Calculations on BaLaInO4 (No. 14) with r2SCAN yield a hole mass 2° off the c-axis of 0.82 m_0, a hole effective mass along [010] of 4.1 m_0 and a mh* (2° from a*) of 5.9 m_0. Calculations on PN4H8At (No. 125) with r2SCAN+rVV10 yield an in-plane (ab) hole effective mass of 7.6 m_0 and a hole effective mass along the c axis of 0.53 m_0. With r2SCAN, we obtain for Na2RhH5 (No. 62) a hole effective mass along the c axis of 13 m_0, a hole effective mass along [010] of 15 m_0 and a hole effective mass along the a axis of 21 m_0. With r2SCAN, we obtain for Ba2EuTaO6 (No. 148) an in-plane (ab) hole effective mass of 2.9 m_0 and a hole effective mass along the c axis of 2.5 m_0. Calculations on Hg2GeO4 (No. 70) with r2SCAN yield a hole effective mass along the a axis of 2.4 m_0, a hole effective mass along the c axis of 3.0 m_0 and a hole effective mass along [010] of 6.6 m_0. With r2SCAN+rVV10, we obtain for C10H15N3O5 (No. 4) a mh* (19° from a*) of 4.4 m_0, a hole effective mass along [010] of 11 m_0 and a hole mass 19° off the c-axis of 12 m_0. Calculations on YNb(PO4)2(SO4) (No. 9) with r2SCAN yield a hole mass 2° off the c-axis of 2.0 m_0, a mh* (2° from a*) of 20 m_0 and a hole effective mass along [010] of 21 m_0. With r2SCAN+U, we obtain for ScTaVO6 (P42nm) an in-plane (ab) hole effective mass of 4.6 m_0 and a hole effective mass along the c axis of 33 m_0. With r2SCAN+rVV10, we obtain for GaGeBr3 (No. 63) a hole effective mass along the c axis of 0.42 m_0, a hole effective mass along the a axis of 0.49 m_0 and a hole effective mass along [010] of 0.90 m_0. With r2SCAN+rVV10, we obtain for Na4SnTe4 (No. 19) a hole effective mass along [010] of 0.52 m_0, a hole effective mass along the a axis of 6.1 m_0 and a hole effective mass along the c axis of 6.3 m_0. Calculations on Ag2CuMgF6 (P21/c) with r2SCAN yield a hole effective mass along [010] of 11 m_0 and a hole effective mass along the a axis of 16 m_0. Calculations on KNa2PSe4 (P-421c) with r2SCAN+rVV10 yield an in-plane (ab) hole effective mass of 1.7 m_0 and a hole effective mass along the c axis of 1.6 m_0. With r2SCAN+rVV10, we obtain for SrGe2Br6 (No. 14) a hole effective mass at 12° from the a axis of 0.92 m_0, a hole effective mass along [010] of 1.3 m_0 and a hole effective mass at 12 degrees from the direction perpendicular to the ab plane of 1.4 m_0. With r2SCAN, we obtain for Zn3(AsO4)2 (P21/c) a mh* (18° from a*) of 6.3 m_0, a hole effective mass along [010] of 7.1 m_0 and a hole mass 18° off the c-axis of 20 m_0. Calculations on K2NiTiS4 (No. 15) with r2SCAN+rVV10 yield a mh* (7° from a*) of 4.9 m_0 and a hole mass 7° off the c-axis of 12 m_0. Calculations on C10H18CuN2O8 (P21/c) with r2SCAN+rVV10 yield a hole effective mass along [010] of 4.6 m_0. With r2SCAN, we obtain for AuSc3O6 (No. 2) a hole effective mass at 23° from the normal to the ac plane of 1.3 m_0, an effective hole mass 16° away from the [011] direction of 2.5 m_0 and a mh* (7° from a*) of 6.0 m_0. Calculations on V2MoSe4S2 (No. 156) with r2SCAN+rVV10 yield an in-plane (ab) hole effective mass of 1.1 m_0 and a hole effective mass along the c axis of 4.2 m_0. Calculations on Cs2CuPuBr6 (No. 12) with r2SCAN+rVV10 yield a hole effective mass along the c axis of 7.3 m_0. Calculations on ZnCoP2O7 (No. 5) with r2SCAN+U yield an effective hole mass 19° away from the [101] direction of 6.3 m_0, a hole effective mass along [010] of 11 m_0 and an effective hole mass 2° away from the [10−1] direction of 27 m_0. With r2SCAN+U, we obtain for MnVO4 (No. 7) a hole effective mass at 16 degrees from the direction perpendicular to the ab plane of 3.8 m_0, a hole effective mass along [010] of 4.8 m_0 and a hole effective mass at 16° from the a axis of 5.8 m_0. With r2SCAN, we obtain for LiSr2RuN4 (No. 11) a hole effective mass along [010] of 1.7 m_0, a hole mass 6° off the c-axis of 8.2 m_0 and a mh* (6° from a*) of 32 m_0. With r2SCAN+rVV10, we obtain for Rb4Fe2S5 (P-1) a hole effective mass along the a axis of 3.5 m_0. Calculations on UTiNb2O10 (Fddd) with r2SCAN yield a hole effective mass along the c axis of 3.9 m_0, a hole effective mass along the a axis of 5.9 m_0 and a hole effective mass along [010] of 8.0 m_0.